Calculations on H replacing Sb (H(Sb)) in zinc-blende gallium antimonide in No. 216 (neutral charge state, relaxed off-site H, interstitial-vacancy-like configuration) with r²SCAN yield a displacement of H from the lattice site of 1.14 Å.